Computed values

a ferroelectric Pca2_1 Hf0.5Zr0.5O2(001) film sandwiched between Nb-terminated NbN(111) electrodes under short-circuit conditions (thickness: 8 cation planes, alloy: ordered, electrodes: NbN (B1) strained to the film, model: abrupt single-domain, P reference: cubic fluorite) was studied in r²SCAN+rVV10 (remark: this method missed its lab check; an electrode reconstructed; includes any change in the interface's bonding), where its effective screening length equals 0.056 Å.